DFT results

formula, symmetry, method, result
VN₃S₂Br₂, P1̄, r2SCAN+rVV10, bulk modulus K 17 GPa
FrScO2, Pna21, r2SCAN with spin–orbit coupling, magnitude of the valence-band spin splitting 0.00 meV; conduction band spin-splitting energy 0.00 meV